Task: estimate the r²SCAN on HSE06 geometries result for a vacant oxygen site neighboring a vacant oxygen site (VO–VO) in monoclinic zirconium dioxide in P2₁/c (charge +1, spin 1/2, on the O site with 4 Zr at a mean 2.21 Å and the O site with 3 Zr at a mean 2.09 Å, about C1 symmetry, nucleus: Zr with 7 O at 2.05 to 2.28 Å, 6.3 Å from the atom with the most spin) (remark: not checked against measurements; the sign means little, as η is near 1).
Answer: e²qQ/h (⁹¹Zr) 26.7 MHz